Calculated properties

Calculations on CaScF5 (calcium scandium fluoride) in C2/c with DFT (r2SCAN) yield a hole effective mass at 5° from the normal to the bc plane of 5.0 m_e, a b-axis hole effective mass of 7.0 m_e and a mh* (5° from c) of 22 m_e.
Calculations on DyCo2Ge2 (dysprosium cobalt germanide) in I4/mmm with DFT (r2SCAN) (remark: 4f moments left out) yield a fractional change in magnetic moment per fractional change in volume of 3.70 and a bulk modulus of 124 GPa.
Calculations on Cm2O3 in P-3m1 with DFT (r2SCAN) yield a total magnetization of 0.00 μB per formula unit.
With r²SCAN+U, we obtain for RbK2UCl6 in R3 a total magnetic moment per atom of 0.30 Bohr magnetons per atom.
Calculations on Sr5TaN5 in Pbcm with r²SCAN shifted to the HSE06 gap yield a long-wavelength index of refraction of 2.31, an electronic dielectric constant of 5.33, a RI at 589 nm of 2.48, a birefringence in the long-wavelength limit of 0.039, a birefringence at 589 nm of 0.082 and a photon energy hν at the 1 per micron onset of direct absorption of 2.53 eV.
Calculations on La3YMn4Si4 (lanthanum yttrium manganese silicide) in P4mm with DFT (r2SCAN) (remark: metallic, and in good metals electrons carry most of the heat) yield a Pugh's ductility index (B/G) of 1.42, a longitudinal sound velocity vL of 4.85 km s⁻¹, a shear sound velocity of 2.92 km s⁻¹, a Debye-averaged speed of sound of 3.23 km s⁻¹, a Debye temp. of 346 K and an amorphous limit of the lattice thermal conductivity of 0.77 W/(m K).
Calculations on Y8Ge3PS4 in R-3m with DFT (r2SCAN) yield a CIELAB lightness of 65, an a* coordinate in CIELAB color space of 2, a CIE 1976 b* coordinate of 3 and a CIELAB chroma C* of 3.
With DFT (r2SCAN), we obtain for plutonium (Pu) in P21/m an absolute value of the spin moment μS at the Pu site (SOC included) of 4.61 μ_B.